Simulation summary

Within LDA, GeIn2Te4 (R-3m) (remark: doubtful: it includes the strain energy of another functional's geometry) is found to have a formation energy from the elements of -0.19 eV/atom.
Lu₄OS₅ (C2) was studied in PBEsol, where its formation energy from the elements equals -2.23 eV/atom.
When InN (P63mc) is measured, the formation enthalpy is -17 kJ/mol. Within PET-OMat-S (machine-learned potential), wurtzite InN (P63mc) is found to have a formation energy from the elements of 0.03 eV/atom.
A sheet of 3R-MoSe2 (R3m) (1 layer) was studied in optB88-vdW, where its formation energy from the elements equals -0.57 eV/atom.